* Si2CGe (11-20) surface (P3m1, #156), 5.2 Å thick film: optB88-vdW (remark: doubtful: it includes the strain energy of another functional's geometry) surface energy σ 0.74 J/m^2
* thenardite (anhydrous sodium sulfate), (001) surface, 12.3 Å thick film: WC (remark: doubtful: it includes the strain energy of another functional's geometry) surface energy σ 0.37 J/m^2